Calculated properties

Compound, Space group, Theory, Formation energy [eV/atom]
Ba₅SiO₄Cl₆, C2/c, r2SCAN+rVV10, -3.16